Q: What does DFT-PBEsol give for RbKSn2O3 (space group R-3m) (+0.5% biaxial strain in the (0001) plane)?
A: The calculated lowest direct band-gap energy E_dir is 0.933 eV.